Calculated properties

With r²SCAN+U, we obtain for Na₂CoGaO₄ (No. 166) a volume of 9.7 Å³ per atom.
Calculations on Li3ScSb2 (P-3m1) with r2SCAN yield a volume of 19.7 Å³ per atom.
Calculations on CsRb(SCN)₂ (No. 25) with PBEsol yield a magnetic moment of 0.00 μB per atom.
With r²SCAN+U+rVV10, we obtain for Mo₂Cl₉ (No. 1) a formation energy of -0.94 eV per atom.
With r2SCAN, we obtain for Rb₅Al₄F₁₇ (No. 123) a density of 3.77 g/cm³ and a cohesive energy of 4.85 eV/atom.
Calculations on TlFeF₆ (No. 225) with r2SCAN yield a density of 4.57 g/cm³, an energy above competing phases of 50 meV/atom and a cohesive energy of 3.77 eV/atom.
Experimentally, NiMnO3 (ilmenite, R-3) has a saturation moment per atom of 0.14 μB (approximate, per formula unit). With r²SCAN+rVV10, we obtain for NiMnO₃ (No. 11) a magnetic moment of 0.00 μB per atom.
With PBE, we obtain for Ca(HF₂)₂ (No. 122) a formation energy of -2.56 eV per atom.
With r²SCAN+rVV10, we obtain for ThPdSn (No. 216) a bulk modulus of 109 GPa.
Calculations on Ag2TeS3 (Cc) with HSEsol yield a calculated least direct gap of 2.21 eV, a density of 5.35 g/cm³ and an energy above competing phases of -24 meV/atom.
Calculations on NaCu₃Te₂ (No. 166) with r²SCAN+rVV10 yield a volume of 20.2 Å³ per atom.
With r2SCAN, we obtain for Eu2IrCu3 (R-3m) a volume of 17.5 Å³ per atom.